| compound | space group | system | theory | remark | maximum zone-center phonon frequency (no LO-TO splitting) [1/cm] |
|---|---|---|---|---|---|
| triclinic C4H5BrN2O | P-1, triclinic | at 3 GPa | rVV10 | without LO-TO splitting | 3504 |
| tetragonal Co2AgAl | P4/mmm, tetragonal | - | EAM (force field) | without LO-TO splitting | 301 |